Computed values

r2SCAN+U gives YNp2O6 (space group P-1) a saturation magnetic polarisation J<sub>s</sub> of 0.50 T.

r2SCAN+rVV10 predicts that La<sub>8</sub>As<sub>3</sub>P<sub>3</sub>N (space group R-3m) has a saturation magnetic polarisation J<sub>s</sub> of 0.035 T and a DOS spin polarization at E<sub>F</sub> of 11 %.

r2SCAN+rVV10 predicts that Cl5 Ir1 Y4 (space group C2/m) has a saturation magnetic polarisation J<sub>s</sub> of 0.035 T and a DOS spin polarization at E<sub>F</sub> of -74 %.

r2SCAN+rVV10 gives Ra<sub>2</sub>Cu<sub>2</sub>PuS<sub>5</sub> (space group C2/m) a saturation magnetic polarisation J<sub>s</sub> of 0.20 T.

r²SCAN gives Sc<sub>2</sub>VPt<sub>9</sub> (space group P4/mmm) a saturation magnetic polarisation J<sub>s</sub> of 0.060 T and a DOS spin polarization at E<sub>F</sub> of 18 %.

r2SCAN+rVV10 gives C<sub>6</sub>H<sub>9</sub>GdO<sub>9</sub> (space group P2<sub>1</sub>) a saturation magnetic polarisation J<sub>s</sub> of 0.35 T.

r²SCAN gives Li<sub>3</sub>MnV<sub>2</sub>S<sub>6</sub> (space group C2/m) a saturation magnetic polarisation J<sub>s</sub> of 0.48 T and a DOS spin polarization at E<sub>F</sub> of 100 %.

r2SCAN+rVV10 gives C<sub>14</sub>H<sub>18</sub>CuN<sub>4</sub>O<sub>14</sub> (space group P-1) a saturation magnetic polarisation J<sub>s</sub> of 0.025 T.